hydroxylated monoclinic HfO2(-111), with 2.3 terminal OH, 2.3 bridging OH and 2.3 H2O per nm², recoil ejection of OH from the surface, kick along the outward normal to the group OH as a whole, which has 1 O-Hf bond to the surface and whose O lies 0.56 Å below the highest atom, 1.31 nm² cell at 0 K
functional: r²SCAN molecular dynamics
remark: not checked against measurements
outward kinetic energy left to the OH once it has escaped (estimated after a recoil of 8.752 eV): 1.16 eV